Calculated properties

When a cesium manganese bromide(10-10) slab (P63/mmc) (13.1 Å thick layer) is calculated with PBEsol (remark: not the ground state), the surface energy per unit area is 0.1 J/m^2. When HfRh2Al5 (I4/mmm) is calculated with PBEsol (remark: without LO-TO splitting), the maximum zone-center phonon frequency (no LO-TO splitting) is 360 cm^-1. We ran PBEsol on a Ni1 Pd1 Sn2(10-10) slab (P-3m1) (13.9 Å thick layer) and found that its surface energy per unit area is 1.2 J/m^2. We ran r2SCAN on nickel substituting for copper in Al2 Co1 Cu1 (Fm-3m) (1/8 substitution) and found that its ΔE_sub is -1.0 eV. We ran r2SCAN on a neutral gallium-on-indium antisite (next to 1 In and 3 S) in Ga1 In1 S1 Te1 (Pm) (relative to the pure elements, supercell of 32 atoms) (remark: doubtful: it includes the strain energy of another functional's geometry) and found that its energy of formation is 0.0 eV. We ran PBEsol on Ge1 Si3 Ta1 W1 (P4mm) and found that its average DOS within approximately ±0.4 eV of the Fermi level is 0.239 states/eV per atom. When iron substituting for silver in Ag3 Pt1 (Pm-3m) (doped with 4.17% iron) is calculated with r2SCAN, the lattice parameter along the a axis is 4.044 Å, the average nearest-neighbor distance at the 12-coordinate dopant site is 2.818 Å and the relative change in mean atomic volume is -0.630 %. We ran HSE06 on antimony substituting for selenium (site 1 of 3) in ordered CdSe0.75Te0.25 (Pc) (1/12 substitution) (remark: doubtful: it includes the strain energy of another functional's geometry) and found that its ΔE_sub is 2.5 eV.